Compound, Space group, Functional, Atomic volume [Å³/atom]
Ir5CoSi2Ge, Pm, DFT-PBEsol, 14
ordered Ga0.5Al0.5Sb, P-4m2, PET-OMat-S (machine-learned potential), 30